Calculated properties

GGA-PBE run on ZrCuSi2 [P4/nmm] finished: lattice constant a = 3.710 Å, lattice constant c = 9.078 Å, density = 5.608 g/cm³, mean distance to the nearest neighbour = 2.554 Å, shortest distance from Zr to its first shell of neighbours = 2.761 Å, longest distance from Zr to its first shell of neighbours = 3.040 Å